With BEEF-vdW, we obtain for zirconium cobalt ruthenium silicide (Zr₂CoRuSi₂) (C2/m, #12) (remark: doubtful: it includes the strain energy of another functional's geometry) a ΔE_mix vs. Cmcm ZrCoSi and Cmcm ZrRuSi of -8.995 meV per atom.